Calculations on Ge2H6 adsorbed on dried amorphous SiO2 with 1.4 × 10¹⁴ free OH/cm² and strained, exposed surface Si (simulation cell cross-section 1.45 nm²) with transition-state theory on HSE06-D3(BJ)//r²SCAN+rVV10 (remark: not checked against measurements; one patch of a glass that a learned potential made; the slab has a lower form) yield an Arrhenius activation energy for molecular desorption (250 °C) of 0.57 eV, a 150 °C rate constant for desorption as the intact molecule, as log10(k/s⁻¹) of 9.1, a 250 °C rate constant for desorption as the intact molecule, as log10(k/s⁻¹) of 10.4, a 350 °C rate constant for desorption as the intact molecule, as log10(k/s⁻¹) of 11.3 and a 450 °C rate constant for desorption as the intact molecule, as log10(k/s⁻¹) of 11.9.
Calculations on the reaction [C8H17S]* + MoCl5 → Cl* + [C8H17S]MoCl4 at a full inhibitor layer of 1-octanethiol (bound by OctSH + OH* → C8H17S* + H2O; 4.5 per nm²), less one molecule per cell, on a-Al2O3 with a surface OH coverage of 7.2 per nm² (supercell area 1.11 nm², p_gas = 10 Pa) with transition-state theory on optB88-vdW//r²SCAN+rVV10 (remark: not checked against measurements; from a constrained structure, not a true saddle; in the adsorbed product the ligand only bridges to the surface; one patch of a glass that a learned potential made; the slab has a lower form; the true top may be higher; with estimated vibrations) yield a log10(net TOF / s⁻¹) at 250 °C, without competing reactions of 2.7, a log10(net TOF / s⁻¹) at 400 °C, without competing reactions of 1.6 and a log10(net TOF / s⁻¹) at 550 °C, without competing reactions of 0.9.
With HSE06 on r²SCAN geometries, we obtain for a Zn atom (bonded to 4 O; 3.95 Å from the defect) at interstitial H (charge -1; as H on metal; nearest metals Zn at 1.7 Å, In at 1.9 Å, Zn at 2.5 Å, In at 2.9 Å and Zn at 3.2 Å) in amorphous In-Ga-Zn oxide (In:Ga:Zn = 1:1:4) (remark: such values missed their lab check; a learned potential made the glass; usually not the lowest form at this charge) a ⁶⁷Zn C_Q of 23.0 MHz.
With a collision-limit estimate on ωB97M(2)//PBE0-D3(BJ), we obtain for the gas-phase reaction NiCl2(NH2Me) → NiCl2 + MeNH2 (remark: not checked against measurements) a log10 of an upper bound on the high-pressure rate constant in s⁻¹ at 200 °C of 2.0, a log10 of an upper bound on the high-pressure rate constant in s⁻¹ at 300 °C of 4.6 and a log10 of an upper bound on the high-pressure rate constant in s⁻¹ at 400 °C of 6.4.
Calculations on the etch reaction NiO(s) + 2 H(Me2amd)(g) → Ni(Me2amd)2(g) + H2O(g) (Me2amd = N,N'-dimethylacetamidinate) of bulk solid phase of NiO (Fm-3m) with HSE06-D3(BJ)//r²SCAN+rVV10 (remark: only r2SCAN+rVV10 has a lab check's verdict) yield a total reaction energy per atom removed of 1.50 eV.
With TASK on r²SCAN geometries, we obtain for InGaZnO4 (R3m) with W on 11.1% of the Ga sites (1.4×10²¹ cm⁻³) (crystal with Ga and Zn in separate layers, periodic array of neutral dopants, at the undoped r2SCAN lattice, site symmetry m, no spin-orbit coupling) (remark: not checked against measurements; another form is close in energy, and other methods may prefer it) a total moment μ_tot per dopant of 2.03 μ_B, a magnetic moment of the tungsten atom of 1.64 μ_B and a magnetic moment on the nearest neighbors of W of 0.06 μ_B.
With r²SCAN+rVV10, we obtain for GaMe3 adsorbed on β-Si3N4(0001) with 6.0 F and 6.0 NH per nm² (molecular adsorbate, areal density 0.67 nm⁻²) an energy cost of deforming the surface to its adsorbed geometry of 0.02 eV, an adsorbate deformation energy of 0.02 eV, an adsorbate-surface interaction energy relative to the deformed fragments of -0.60 eV and a nonlocal dispersion component of E_ads of -0.29 eV.
With optB88-vdW//rev-vdW-DF2, we obtain for the reaction RuO(EtCp)* → Ru(EtCp)* + O* on Ru(10-11) (remark: the same calculation in rev-vdW-DF2 missed its lab check) a forward barrier Ea,fwd, referenced to the adsorbed reactant of 0.16 eV.
Calculations on the shifted (110) APB in zinc monosulfide (F-43m) (after in-plane rigid-body translation from the ideal structure, repeat period 31 Å) with r2SCAN (remark: not checked against measurements; a shift away from the gap comes only from the repetition) yield a calculated band gap reduction of 0.072 eV, a VBM shift relative to the perfect crystal of 0.097 eV and an E_CBM − E_CBM(perfect crystal) of 0.024 eV.
With HSE06-D3(BJ)//r²SCAN+rVV10, we obtain for the etch step (*Si)SiI3 + HF(g) + H2O(g) → *SiH + H2O(g) + SiI3F(g) (HF breaking the last Si-Si back bond, with H2O as the proton's relay) on Si(111):H (1 H per top Si) (supercell cross-section 1.15 nm²) (remark: its k-points omit Γ, so the gap may be too wide) a calculated electronic band gap of the thin slab prior to the step, with surface states included of 1.85 eV, a highest occupied level of the slab relative to the vacuum level before reaction of -5.55 eV, a slab LUMO energy vs. vacuum before the reaction step of -3.69 eV, a calculated Eg (thin slab with surface states, after the step, any gaseous product desorbed) of 1.85 eV, a vacuum-referenced energy of the slab's highest occupied state after reaction and desorption of any volatile product of -5.27 eV and an E_LUMO of the reacted slab (E_vac = 0, any gas product removed) of -3.42 eV.
With rev-vdW-DF2//r²SCAN+rVV10, we obtain for the reaction NH3(g) → N(surface) + 3/2 H2(g) on initially bare Ir(111), after adsorbing 1.3 N per nm² (0.76 nm² cell) (remark: r2SCAN+rVV10 missed its lab check) a mean ΔE_rxn from zero up to this coverage of 0.55 eV.
With r²SCAN+rVV10, we obtain for the C54 TiSi2(001) / one sheet of graphene / bcc Mo(110) junction (listed from the bottom up, matched at 7:28:21 surface cells, strained by up to 2.9%, each crystal's close-packed rows turned from the last one's by 7° then 4°, with a the shortest axis and c the longest, taking the sheet's zigzag rows) (remark: the same calculation in r2SCAN missed its lab check; an idealized interface; it has moments that may be an artifact) a work of adhesion (between the lower TiSi2 and the graphene) of 0.67 J/m² and a work of adhesion (between the graphene and the upper Mo) of 1.12 J/m².